Compound & Space group & Case & Theory & Remark & Result \\
\hline
InSb & F-43m & slip by 1/2[1-10] on (110) & HSE06 on r2SCAN geometries & not checked against measurements; the cell has little or no gap & γ$_{us}$ (normal and lateral relaxation) 780 mJ/m² \\
dimerized Si$_{0.5}$Ge$_{0.5}$(100)-(2×1) with all dimer atoms singly capped by hydrogen & - & etch step H(g) → H (on the site's neighbour Si), with none of the surface's bonds parted (the first reaction of H• near the Si-Si back bond of (*Si)2SiH2; once the site has reacted with 1 H2), at a site with one Si that starts bonded to Si at 2.35, Si at 2.36, Si at 2.39 and Ge at 2.41 Å, 1.22 nm² cell & r2SCAN+rVV10 & one random arrangement of the alloy & μ$_{⊥}$(products adsorbed) − μ$_{⊥}$(initial surface) per cell, positive toward the vacuum -0.05 e Å \\
pair of neutral Al and Ba atoms in vacuum & - & lowest electronic state found, head-on collision, by centre-of-mass energy & scalar-relativistic r2SCAN & not checked against measurements & distance of closest approach at 1000 eV 0.553 Å; distance of closest approach at 3000 eV 0.3713 Å \\
gaseous InH2Cl & - & name: chlorodihydridoindium & ωB97X-D3(BJ) & - & ω_1 (harmonic, 6 modes in ascending order) 363 cm^-1; ω_2 (harmonic, 6 modes in ascending order) 410 cm^-1; ω_3 (harmonic, 6 modes in ascending order) 554 cm^-1; ω_4 (harmonic, 6 modes in ascending order) 596 cm^-1; ω_5 (harmonic, 6 modes in ascending order) 1918 cm^-1; ω_6 (harmonic, 6 modes in ascending order) 1920 cm^-1 \\